DFT results

According to rev-vdW-DF2, MoCp2 adsorbed on Mo(111) has a minimum Mo-Mo bond length between adsorbate and surface of 2.53 Å, a nearest surface Mo distance from adsorbate C of 2.23 Å, a nearest surface Mo distance from adsorbate H of 2.12 Å, a max. Mo-C bond length (adsorbate) of 2.63 Å and a longest C-C bond length in the adsorbate of 1.50 Å.